transition-state theory on HSE06-D3(BJ)//r2SCAN+rVV10 gives the etch step (*Si)3Si• + SF6(g) → (*Si)3SiF + SF5(g) (the dangling bond taking F from SF6) on Si(111) with one F on each top Si atom (1.15 nm² surface cell) (remark: this method missed its lab check on barriers; semilocal DFT tends to lower or remove radicals' barriers) a log10(rate/s⁻¹) per free site, from the gas at 1 Torr and 25 °C of -4.3, a log10(rate/s⁻¹) per free site, from the gas at 1 Torr and 250 °C of -0.9, a log10(rate/s⁻¹) per free site, from the gas at 1 Torr and 600 °C of 1.2, a log10 of the unimolecular rate constant in s⁻¹ at 25 °C, adsorbed state to transition state of 3.5 and a log10 of the unimolecular rate constant in s⁻¹ at 250 °C, adsorbed state to transition state of 7.8. transition-state theory on rev-vdW-DF2//r2SCAN+rVV10 predicts that the reaction AsH3(g) + Cl* → AsH2* + HCl(g) (exchange with a surface group; the two bonds swap partners) at a surface Ge atom next to Si on Cl-covered Si(001)-2×1 (2.36 nm² cell) (remark: not checked against measurements) has a log10(r/s⁻¹) per free site from the gas at 1 Torr and 400 °C of -2.5, a log10(r/s⁻¹) per free site from the gas at 1 Torr and 600 °C of -1.3, a log10(r/s⁻¹) per free site from the gas at 1 Torr and 800 °C of -0.4 and a log10(r/s⁻¹) per free site from the gas at 1 Torr and 1000 °C of 0.2. transition-state theory on HSE06-D3(BJ)//r2SCAN+rVV10 predicts that the reaction O-H* + Si2Cl6 → O-Si(SiCl3)Cl2* + HCl (first ligand exchange; SiCl3 = trichlorosilyl) on amorphous SiO2 with 4.1 OH per nm² (1.45 nm² cell) (remark: r2SCAN+rVV10 missed its lab check on barriers; one patch of a glass that a learned potential made) has a log10(rate/s⁻¹) per free site from the gas at 1 Torr, 100 °C of -1.0, a log10(rate/s⁻¹) per free site from the gas at 1 Torr, 200 °C of -1.0, a log10(rate/s⁻¹) per free site from the gas at 1 Torr, 300 °C of -0.9, a log10(rate/s⁻¹) per free site from the gas at 1 Torr, 400 °C of -0.8, a log10 of the rate coefficient in s⁻¹ for crossing the barrier out of the adsorbed state at 100 °C of -1.0 and a log10 of the rate coefficient in s⁻¹ for crossing the barrier out of the adsorbed state at 200 °C of 1.6. transition-state theory on RPBE//r2SCAN+rVV10 predicts that the reaction SiH2Cl2(g) → SiHCl2* + H* (dissociative adsorption) at the two atoms of one dimer (bare Si and bare Si) on clean Si(001)-2×1, with one Sn atom in the nearest like top site that isn't bonded to the site (2.36 nm² cell) (remark: r2SCAN+rVV10 missed its lab check on barriers) has a log10(rate/s⁻¹) per free site from the gas at 1 Torr, 400 °C of -2.3, a log10(rate/s⁻¹) per free site from the gas at 1 Torr, 600 °C of -1.4, a log10(rate/s⁻¹) per free site from the gas at 1 Torr, 800 °C of -0.8 and a log10(rate/s⁻¹) per free site from the gas at 1 Torr, 1000 °C of -0.4. transition-state theory on r2SCAN+rVV10 gives the reaction SiCl4(g) → SiCl3* + Cl* (dissociative adsorption) at the two atoms of one dimer (bare Ge and bare Ge) on Ge(001)-(2×1) with all other surface sites capped by H (2.56 nm² surface cell) (remark: this method missed its lab check on barriers) a log10(rate/s⁻¹) per free site from the gas at 1 Torr, 300 °C of 0.2, a log10(rate/s⁻¹) per free site from the gas at 1 Torr, 400 °C of 0.4, a log10(rate/s⁻¹) per free site from the gas at 1 Torr, 500 °C of 0.6, a log10 of the rate coefficient in s⁻¹ for crossing the barrier out of the adsorbed state at 300 °C of 7.6, a log10 of the rate coefficient in s⁻¹ for crossing the barrier out of the adsorbed state at 400 °C of 8.3 and a log10 of the rate coefficient in s⁻¹ for crossing the barrier out of the adsorbed state at 500 °C of 8.8.